PBEsol ΔSCF on r²SCAN+rVV10 geometries predicts that a C atom (bonded to 3 H and In; one of 3 alike) of intact adsorbed InMe3 on Ir(111) surface with a 1/4 ML (2×2) oxygen overlayer in fcc hollow sites (θ = 0.98 nm⁻²) (remark: not checked against measurements; at best metastable, as a reacted form is lower) has a work-function-corrected C 1s BE shift (adsorbate-free surface Φ added) relative to C coordinated to 3 H and one In in trimethylindium (TMI) vapor of -1.68 eV.

PBEsol ΔSCF on r²SCAN+rVV10 geometries predicts that a C atom (in C2H6HfO2; bonded to 3 H and O; 3.2 Å above the adsorbate-free surface's top heavy atom) of the adsorbed product of the step O-H* + O-Hf(OMe)3* → (O)2Hf(OMe)2* + MeOH (earlier: Hf(OMe)4 monomer binds at O-H and loses OMe as MeOH) on a-SiO2 (4.1 OH/nm²) (θ = 0.69 nm⁻²) (remark: not checked against measurements; one small patch, and a learned potential made the glass; the surface is metastable, as it has a lower form; the product may have lower forms) has an E_b(C 1s) − E_b(1s of C bonded to 3 H and O in gaseous Hf(OMe)4) of 0.33 eV.

r²SCAN ΔSCF on r²SCAN+rVV10 geometries gives a C atom (bonded to 2 H, N and C; one of 4 alike) of intact adsorbed Hf(NEtMe)4 on hydroxylated monoclinic HfO2(-111) surface (2.3 terminal OH/nm², 2.3 bridging OH/nm²) (θ = 0.76 nm⁻²) (remark: not checked against measurements) a C 1s binding energy shift relative to C bonded to 2 H, N and C in gas-phase Hf(NEtMe)4 of -0.60 eV, an initial-state part of the C 1s shift (relative to C bonded to 2 H, N and C in gaseous Hf(NEtMe)4) of 0.35 eV and a final-state (screening) part of the C 1s shift (relative to C bonded to 2 H, N and C in gaseous Hf(NEtMe)4) of -0.95 eV.

PBEsol ΔSCF on r²SCAN+rVV10 geometries predicts that a C atom (bonded to 3 H and In; C-In 2.18 Å) of intact adsorbed (3-dimethylaminopropyl)dimethylindium on clean a-InGaZnO4 slab (θ = 0.86 nm⁻²) (remark: not checked against measurements; one small patch, and a learned potential made the glass; partly dissociated, with a bond stretched by over 18%; at best metastable, as a reacted form is lower) has a core-level C 1s binding-energy shift (relative to C bonded to 3 H and In in gaseous InMe2(dmp)) of 1.38 eV.

r²SCAN ΔSCF on r²SCAN+rVV10 geometries gives a C atom (in CH3; bonded to 3 H, and to 3 Mo of the surface) of the adsorbed product of the step NMe2* → NMe* + CH3* (earlier: NMe2 is adsorbed alone) on pristine molybdenum (110) substrate (θ = 0.89 nm⁻²) (remark: not checked against measurements; the product may have lower forms) a core-level C 1s binding-energy shift (relative to C bonded to 3 H and N in gaseous HNMe2, after adding the adsorbate-free surface's work function) of -2.53 eV, an initial-state part of the C 1s shift (relative to C bonded to 3 H and N in gaseous HNMe2, after adding the adsorbate-free surface's work function) of 1.23 eV and a final-state (screening) part of the C 1s shift (relative to C bonded to 3 H and N in gaseous HNMe2, after adding the adsorbate-free surface's work function) of -3.76 eV.

RPBE ΔSCF on r²SCAN+rVV10 geometries predicts that a C atom (bonded to F, and to 3 Rh of the surface) of intact adsorbed CF on pristine rhodium (111) substrate (θ = 1.01 nm⁻²) (remark: not checked against measurements) has a work-function-corrected C 1s binding energy shift vs. C with 4 bonded H neighbours in CH4 vapour (Φ of the adsorbate-free surface added) of -0.44 eV.

PBEsol ΔSCF on r²SCAN+rVV10 geometries gives a C atom (bonded to 2 H and 2 C; one of 2 alike) of intact adsorbed BuNH2 on pristine ruthenium (0001) substrate (θ = 0.99 nm⁻²) (remark: not checked against measurements) a core-level C 1s binding-energy shift (relative to C bonded to 2 H and 2 C in gaseous BuNH2, 1.52 and 1.52 Å from its heavy neighbours, after adding the adsorbate-free surface's work function) of -0.75 eV.

r²SCAN ΔSCF on r²SCAN+rVV10 geometries predicts that a C atom (in C3H10AlN; bonded to 3 H and N; one of 3 alike) of reacted AlH3(NMe3) (split into C3H11AlN (on Co and Si) and H (on Co)) on pristine CoSi2(111) terminated by a complete Si–Co–Si triple layer (θ = 0.91 nm⁻²) (remark: not checked against measurements; other products may be lower; the hole is probably overscreened in this small cell) has a core-level C 1s binding-energy shift (relative to C bonded to 3 H and N in gaseous AlH3(NMe3), after adding the adsorbate-free surface's work function) of -0.07 eV and a final-state (screening) part of the C 1s shift (relative to C bonded to 3 H and N in gaseous AlH3(NMe3), after adding the adsorbate-free surface's work function) of -1.67 eV.

PBEsol ΔSCF on r²SCAN+rVV10 geometries gives a C atom (bonded to 3 H and C) of intact adsorbed EtOH on amorphous Al2O3 bearing 7.2 fluorine atoms per square nanometer (θ = 0.90 nm⁻²) (remark: not checked against measurements; one small patch, and a learned potential made the glass; the surface is metastable, as it has a lower form) a core-level C 1s binding-energy shift (relative to C bonded to 3 H and C in gaseous EtOH) of 0.77 eV.

HSE06 ΔSCF on r²SCAN geometries gives the N_O–C_O complex in hafnium zirconate (Pc) (polar orthorhombic phase, Hf and Zr in alternate (001) planes, charge +3, on the O site with 2 Hf at 2.04 to 2.13 Å and 1 Zr at 2.17 Å and the O site with 2 Hf at 2.13 to 2.25 Å and 2 Zr at 2.13 to 2.26 Å, atom: C with 1 N at 1.31 Å, 1 O at 1.38 Å, 2 Hf at 2.32 to 2.57 Å and 1 Zr at 2.50 Å, part of the defect) (remark: such values missed their lab check) a C 1s binding energy minus that of carbon substituting for oxygen in charge state -2 of 7.86 eV.

PBEsol ΔSCF on r²SCAN+rVV10 geometries predicts that a C atom (in C2H5S; bonded to 2 H, C and S) of the adsorbed product of the step EtSH → SEt* + H* (EtSH dissociates at a bond to H) on pristine tungsten (110) substrate (θ = 0.88 nm⁻²) (remark: not checked against measurements; the product may have lower forms) has a core-level C 1s binding-energy shift (relative to C bonded to 2 H, C and S in gaseous EtSH, after adding the adsorbate-free surface's work function) of -1.71 eV.

r²SCAN ΔSCF on r²SCAN+rVV10 geometries predicts that a C atom (bonded to 3 H and C) of intact adsorbed HNEtMe on NiAl(110) (clean surface) (θ = 1.08 nm⁻²) (remark: not checked against measurements; the hole is probably overscreened in this small cell; a charge-transfer final state, so the main line may lie higher) has a core-level C 1s binding-energy shift (relative to C bonded to 3 H and C in gaseous HNEtMe, after adding the adsorbate-free surface's work function) of 0.29 eV and a final-state (screening) part of the C 1s shift (relative to C bonded to 3 H and C in gaseous HNEtMe, after adding the adsorbate-free surface's work function) of -1.33 eV.

r²SCAN ΔSCF on r²SCAN+rVV10 geometries predicts that a C atom (bonded to 3 C and Ru; one of 2 alike) of intact adsorbed tricarbonyl(2,3-dimethylbutadiene)ruthenium on bare RuAl(110) (coverage 1.00 per nm²) (remark: not checked against measurements; at best metastable, as a reacted form is lower; a charge-transfer final state, so the main line may lie higher) has a core-level C 1s binding-energy shift (relative to C bonded to 3 C and Ru in gaseous Ru(dmbd)(CO)3, after adding the adsorbate-free surface's work function) of -1.67 eV and a final-state (screening) part of the C 1s shift (relative to C bonded to 3 C and Ru in gaseous Ru(dmbd)(CO)3, after adding the adsorbate-free surface's work function) of -1.97 eV.

r²SCAN ΔSCF on r²SCAN+rVV10 geometries predicts that a C atom (bonded to H, N and C; one of 2 alike) of intact adsorbed pyridine on GaAs(110) (clean surface) (θ = 0.74 nm⁻²) (remark: not checked against measurements; less sure, as electrons probably drifted into a level that the hole pulls down) has a core-level C 1s binding-energy shift (relative to C bonded to H, N and C in gaseous pyridine) of -0.38 eV and a final-state (screening) part of the C 1s shift (relative to C bonded to H, N and C in gaseous pyridine) of -2.14 eV.

r²SCAN ΔSCF on r²SCAN+rVV10 geometries predicts that a C atom (in C6H19HfN4; bonded to 3 H and C; one of 2 alike) of the adsorbed product of the step N-Hf(NEtMe)3* + N2H4 → N-Hf(NEtMe)2(NHNH2)* + HNEtMe (earlier: Hf(NEtMe)4 binds at N-H and loses NEtMe as HNEtMe) on β-Si3N4(0001) with 6.0 NH2 and 6.0 NH per nm² (coverage 0.67 per nm²) (remark: not checked against measurements; the product may have lower forms) has a C 1s BE shift referenced to C attached to 3 H and one C in TEMAHf vapor of -1.49 eV, an initial-state part of the C 1s shift (relative to C bonded to 3 H and C in gaseous Hf(NEtMe)4) of -0.55 eV and a final-state (screening) part of the C 1s shift (relative to C bonded to 3 H and C in gaseous Hf(NEtMe)4) of -0.94 eV.

HSE06 ΔSCF on r²SCAN+rVV10 geometries predicts that a C atom (in C4H10AlO; bonded to H, O and 2 C) of the adsorbed product of the step Si-H* + AlMe2(OiPr) → Si-AlMe(OiPr)* + CH4 on H/Si(100)-(2×1) (1 ML, one H per dimer atom) (θ = 0.85 nm⁻²) (remark: not checked against measurements; the product may have lower forms) has a C 1s binding energy shift relative to C bonded to H, O and 2 C in gas-phase AlMe2(OiPr) of -1.05 eV.

PBEsol ΔSCF on r²SCAN+rVV10 geometries gives a C atom (in C3H9Si; bonded to 3 H and Si; one of 3 alike) of the adsorbed product of the step SiMe3(NMe2) → SiMe3* + NMe2* on bare wurtzite ZnO(10-10) (coverage 0.75 per nm²) (remark: not checked against measurements; the product may have lower forms) a shift in carbon 1s binding energy from its value for C bonded to 3 H and one Si in N,N-dimethyltrimethylsilylamine vapour of -0.34 eV.

RPBE ΔSCF on r²SCAN+rVV10 geometries predicts that a C atom (bonded to 3 H and C) of intact adsorbed MeCHO on pristine cobalt (0001) substrate (θ = 1.19 nm⁻²) (remark: not checked against measurements) has a core-level C 1s binding-energy shift (relative to C bonded to 3 H and C in gaseous MeCHO, after adding the adsorbate-free surface's work function) of -2.07 eV.

PBEsol ΔSCF on r²SCAN geometries predicts that the P_Si–N_C complex in 4H-carborundum (4H polytype, charge 0, on the C site with 4 Si at 1.88 to 1.90 Å and the Si site with 4 C at 1.88 to 1.89 Å, atom: C with 1 P at 1.81 Å and 3 Si at 1.88 to 1.91 Å, 1.8 Å from the defect) (remark: such values missed their lab check) has a carbon 1s core-electron binding energy minus its value at the same site in the defect-free lattice of 0.54 eV and a ΔE_B(C 1s) relative to the perfect-crystal C site average of 0.52 eV.

HSE06 ΔSCF on r²SCAN+rVV10 geometries predicts that a C atom (in C5HF6O2; bonded to 3 F and C; one of 2 alike) of reacted hexafluoroacetylacetone (enol) (split into C5HF6O2 (on Zr) and H (on O)) on clean (-111)-oriented monoclinic ZrO2 surface (θ = 0.75 nm⁻²) (remark: not checked against measurements; other products may be lower) has a C 1s core-level shift (CLS) referenced to C in gas-phase hfacH bound to 3 F and C with bond lengths to heavy atoms of 1.34, 1.34, 1.34 and 1.52 Å of -1.32 eV.

RPBE ΔSCF on r²SCAN+rVV10 geometries gives a C atom (bonded to H and 2 C, and to Ni of the surface) of intact adsorbed acetylacetone (enol) on NiSi(010) (clean surface, Pnma indexing, b = shortest axis) (θ = 0.89 nm⁻²) (remark: not checked against measurements; the thin slab distorts; the surface is metastable, as it has a lower form) a core-level C 1s binding-energy shift (relative to C bonded to H and 2 C in gaseous Hacac, after adding the adsorbate-free surface's work function) of -0.83 eV.

r²SCAN ΔSCF on r²SCAN+rVV10 geometries predicts that a C atom (bonded to 3 H and C) of intact adsorbed MeCHO on pristine copper (111) substrate (θ = 1.14 nm⁻²) (remark: not checked against measurements; the hole is probably overscreened in this small cell; a charge-transfer final state, so the main line may lie higher) has a core-level C 1s binding-energy shift (relative to C bonded to 3 H and C in gaseous MeCHO, after adding the adsorbate-free surface's work function) of -0.59 eV and a final-state (screening) part of the C 1s shift (relative to C bonded to 3 H and C in gaseous MeCHO, after adding the adsorbate-free surface's work function) of -2.01 eV.